Simulation summary

Calculations on AgCuIn [I4mm] with DFT-PBEsol yield a softest optical mode frequency at q = 0 (negative if unstable) of 113.2 cm^-1.
With EAM (force field), we obtain for TaWAl6 [P4/mmm] a softest optical mode frequency at q = 0 (negative if unstable) of 44.75 cm^-1.
Calculations on graphite (C) [P63/mmc] (-0.8% biaxial strain in the (0001) plane) with DFT (LDA) yield a softest optical mode frequency at q = 0 (negative if unstable) of 46.79 cm^-1.
Calculations on A15 Mo3Si with DFT-PBEsol yield a softest optical mode frequency at q = 0 (negative if unstable) of 145.7 cm^-1.
Calculations on GaAl2P3 [P3m1] (-2.4% biaxial strain in the (0001) plane, other dimensions held) with DFT (LDA) yield a softest optical mode frequency at q = 0 (negative if unstable) of 77.15 cm^-1 and an average high-frequency dielectric constant of 8.966.
Calculations on CoNiIn2 [P4/mmm] (-2.4% biaxial strain in the (001) plane, other dimensions held) with DFT-PBEsol yield a softest optical mode frequency at q = 0 (negative if unstable) of 126.1 cm^-1.
With MACE-MPA-0+D3(BJ) (machine-learned potential), we obtain for BiSbTe2 [P3m1] (-1.2% biaxial strain in the (0001) plane) a softest optical mode frequency at q = 0 (negative if unstable) of 20.91 cm^-1.
With optB88-vdW, we obtain for HfSnS2Se2 [P3m1] a softest optical mode frequency at q = 0 (negative if unstable) of 26.23 cm^-1.
With PET-MAD-S 1.6+D3(BJ) (machine-learned potential), we obtain for 2H-WSe2 [P6_3/mmc] (-1.5% biaxial strain in the (0001) plane) a softest optical mode frequency at q = 0 (negative if unstable) of 17.92 cm^-1.
With DFT-PBEsol, we obtain for L12 PdNi3 [Pm-3m] a softest optical mode frequency at q = 0 (negative if unstable) of 170.6 cm^-1.
Calculations on PtNiCu2 [C2/m] (at 1.5 GPa) with DFT-PBE yield a softest optical mode frequency at q = 0 (negative if unstable) of 107.8 cm^-1.
Calculations on B1 RbF (-3% biaxial strain in the (110) plane, other dimensions held) with PET-MAD-S 1.6 (machine-learned potential) yield a softest optical mode frequency at q = 0 (negative if unstable) of 177.3 cm^-1.